{"formula": "MnTlCl3", "sg": "Pnma", "xc": "r2SCAN+rVV10", "maximum atom-resolved spin moment [Bohr magnetons]": 4.518, "experiment": "MnTlCl3 (phase not stated): ordered moment = 4.7 μB (for Mn, 4.2 K, neutron diffraction)"}
{"formula": "Zn3CdTa2N6", "sg": "C2", "xc": "PET-OMAD-S (machine-learned potential)", "Debye temperature from elastic wave velocities [K]": 251.2}
{"formula": "InSc2MgN", "sg": "P4/mmm", "case": "neutral In_Sc center, 30-atom supercell, referenced to the pure elements", "xc": "SevenNet-0 (machine-learned potential)", "formation energy [eV]": 2.7}
{"formula": "Sc3AsSe2", "sg": "C2/m", "xc": "GGA-PBEsol", "near-Fermi-level density of states (DOS, window half-width ≈ 0.4 eV) [states/eV per atom]": 0.469}